Calculated properties

amorphous InGaZnO₄ (a-InGaZnO₄), Ga atom (neighbours O at 1.89, 1.90, 1.98 and 2.08 Å; H at 1.69 Å; nearest metal Ga at 3.09 Å; 1.69 Å from the defect) at an O vacancy holding two H (charge +2; as one H on metal and a hydroxyl; the missing O was bonded to 1 In and 2 Ga; nearest metals Ga at 1.9 Å, Ga at 2.1 Å, In at 2.3 Å, Zn at 2.9 Å and Zn at 3.1 Å) | r2SCAN (remark: not checked against measurements; a learned potential made the glass; includes a lasting rearrangement of the glass; without the cell's charged background, about 0.2 eV higher per unit of positive charge; with the core hole its sign may differ) | initial-state Ga 1s binding-energy shift (relative to its element's mean in the defect-free film): 0.53 eV | initial-state Ga 1s binding-energy shift (relative to the same atom without the defect): 0.30 eV
amorphous Ga₂O₃ (a-Ga₂O₃), Ga atom (bonded to 5 O; 3.00 Å from the defect) at interstitial H (charge -1; as H on metal; nearest metals Ga at 1.5 Å, Ga at 2.3 Å, Ga at 3.0 Å, Ga at 3.4 Å and Ga at 3.5 Å) | r2SCAN (remark: not checked against measurements; a learned potential made the glass; usually not the lowest form at this charge; includes a lasting rearrangement of the glass; without the cell's charged background, about 0.2 eV higher per unit of positive charge; with the core hole its sign may differ) | initial-state Ga 1s binding-energy shift (relative to its element's mean in the defect-free film): 0.06 eV | initial-state Ga 1s binding-energy shift (relative to the same atom without the defect): 0.15 eV